Simulation summary

TlIn4Br5 (space group Immm, orthorhombic); DFT-HSE06 (remark: doubtful); hole mass (harmonic mean over directions): 0.356 m_e
RbKH2I4 (space group I222, orthorhombic); DFT-PBEsol; hole mass (harmonic mean over directions): 0.733 m_e; shear modulus (Hill average): 5.23 GPa; Young's modulus (Hill average): 13.41 GPa; Poisson's ratio (Hill average): 0.281; longitudinal speed of sound in a polycrystal: 2.143 km/s
Cs2Sn2Br5I (space group Amm2, orthorhombic); DFT-r2SCAN; hole mass (harmonic mean over directions): 0.103 m_e
Ac4N2SeO2 (space group C2/m); DFT-r2SCAN; hole mass (harmonic mean over directions): 0.764 m_e; highest zone-centre vibration of the computed cell: 500.3 cm⁻¹
HgSb2F8 (space group C2/m); DFT-r2SCAN; hole mass (harmonic mean over directions): 1.852 m_e; highest zone-centre vibration of the computed cell: 539.6 cm⁻¹
BaW2Se6 (space group C2/m, monoclinic); HISS+SOC (remark: doubtful); hole mass (harmonic mean over directions): 0.540 m_e
KAgMgS2 (space group P2/c, monoclinic); DFT-r2SCAN (remark: doubtful); hole mass (harmonic mean over directions): 0.731 m_e
V4IBr7 (space group P3m1, trigonal); r2SCAN+D3(BJ) (remark: not the ground state); hole mass (harmonic mean over directions): 3.012 m_e; highest zone-centre vibration of the computed cell: 250.6 cm⁻¹; largest spin moment on one atom: 2.723 μB; energy of mixing from VI2 and VBr2 in the P-3m1 structure: 6.694 meV/atom
BiTeF (space group P63mc, hexagonal); DFT-PBEsol; hole mass (harmonic mean over directions): 0.451 m_e; shear modulus (Hill average): 9.44 GPa; Young's modulus (Hill average): 25.49 GPa; elastic constant C11: 72.37 GPa; elastic constant C12: 25.92 GPa
Ga2SeTe2 (space group Imm2, orthorhombic); DFT-PBEsol (remark: doubtful); hole mass (harmonic mean over directions): 0.288 m_e
W2MoS5Se (space group Cm); DFT-r2SCAN; hole mass (harmonic mean over directions): 0.706 m_e
NaNbS3 (space group R-3, rhombohedral); DFT-PBEsol; hole mass (harmonic mean over directions): 0.863 m_e; shear modulus (Hill average): 14.56 GPa; Young's modulus (Hill average): 38.21 GPa; elastic constant C11: 83.21 GPa; elastic constant C12: 45.58 GPa
Na2CdPbO4 (space group I-42m); DFT-r2SCAN (remark: doubtful); hole mass (harmonic mean over directions): 1.126 m_e
GeSn2S3Se3 (space group R3, rhombohedral); OFR2 (remark: doubtful); hole mass (harmonic mean over directions): 0.598 m_e
InGaAlAs3 (space group P3m1, trigonal); r2SCAN+D3(BJ); hole mass (harmonic mean over directions): 0.149 m_e
tristrontium aluminate (space group I4/mmm, tetragonal); mTASK; hole mass (harmonic mean over directions): 1.062 m_e
Sn4GeTe5 (space group I4, tetragonal); SOGGA11; hole mass (harmonic mean over directions): 0.081 m_e
Na2TeSOF4 (space group Cm, monoclinic); DFT-PBEsol; hole mass (harmonic mean over directions): 3.002 m_e
Mg2BeCdS4 (space group R3m, rhombohedral); DFT-PBEsol; hole mass (harmonic mean over directions): 0.721 m_e; shear modulus (Hill average): 19.41 GPa; Young's modulus (Hill average): 52.85 GPa; elastic constant C11: 88.80 GPa; elastic constant C12: 47.70 GPa
GaB2NP2 (space group P3m1, trigonal); DFT-r2SCAN; hole mass (harmonic mean over directions): 0.359 m_e
Ca3AlAsO3 (space group P63/mmc, hexagonal); DFT-PBEsol; hole mass (harmonic mean over directions): 0.489 m_e
RbBaSbCl6 (space group P312, trigonal); DFT-PBEsol; hole mass (harmonic mean over directions): 2.681 m_e; shear modulus (Hill average): 4.12 GPa; Young's modulus (Hill average): 10.99 GPa; elastic constant C11: 24.18 GPa; elastic constant C12: 16.01 GPa
Ca3La3As2PS3 (space group Cm, monoclinic); DFT (LDA); hole mass (harmonic mean over directions): 0.546 m_e
ScAgSSe (space group R3m, rhombohedral); GAM; hole mass (harmonic mean over directions): 0.442 m_e
CaSn3O4 (space group P-62c); AK13; hole mass (harmonic mean over directions): 1.048 m_e
MgAs2O6 (space group P-31m); TPSS (remark: doubtful); hole mass (harmonic mean over directions): 3.299 m_e
K2MgSiTe4 (space group I-4, tetragonal); DFT-PBEsol (remark: doubtful); hole mass (harmonic mean over directions): 0.859 m_e
MgCd4Te5 (space group R3m); SG4; hole mass (harmonic mean over directions): 0.205 m_e
LaGaSeS (space group Pm, monoclinic); TM; hole mass (harmonic mean over directions): 0.408 m_e
BeAu2Br4 (space group I-42m, tetragonal); DFT-r2SCAN; hole mass (harmonic mean over directions): 0.803 m_e
SnSi3O8 (space group Pmmm); DFT-PBEsol; hole mass (harmonic mean over directions): 1.357 m_e; shear modulus (Hill average): 154.4 GPa; Young's modulus (Hill average): 386.6 GPa; Poisson's ratio (Hill average): 0.252; longitudinal speed of sound in a polycrystal: 9.554 km/s
calcium disulfide (space group Cmcm, orthorhombic); TM; hole mass (harmonic mean over directions): 0.563 m_e